Simulation summary

When O-deficient site (V_O) with 2 F added, close to the a-HfO2/a-InGaZn4O7 interface (1.8 Å deep in a-InGaZn4O7, measured from interface 1) is calculated with HSE06 (remark: one site in one model; a lower structure may be missing; not checked against measurements), the binding energy, positive = bound, referenced to 2 separate F interstitial atoms 6.1 Å into the amorphous InGaZn4O7, at EF = EV(a-InGaZn4O7) is 1.02 eV, the Eb (positive = bound) vs. 2 isolated interstitial F atoms 6.1 Å into a-InGaZn4O7, EF at midgap of a-InGaZn4O7 is 1.02 eV and the energy gained by binding 2 separate interstitial F atoms from 6.1 Å into a-InGaZn4O7 (positive if bound), EF at the bottom of the a-InGaZn4O7 conduction band is 1.02 eV.